At the r2SCAN ΔSCF on r2SCAN+rVV10 geometries level, surface-fluorinated monoclinic HfO2(001) bearing 7.6 bridging fluorine atoms per square nanometer (remark: its lab check passed, but had no case like this; one of several forms of this termination; the surface is metastable, as it has a lower form; its calibration, in a metal, may not carry over) shows a Hf 4f7/2 core ionization energy at an interior site around 5 Å deep (from the vacuum level, calibrated to one experimental peak) of 22.56 eV.